First-principles data

According to r2SCAN+U, CoO2 (Pbcn) has a Co–O nearest-neighbor distance of 1.85 Å.
At the r2SCAN shifted to the HSE06 gap level, FeTeS (Pmn21) shows a real part of the refractive index for E ∥ a at 589 nm of 4.60, a refractive index nb at 589 nm of 5.05 and a n (E ∥ c, λ = 589 nm) of 5.32.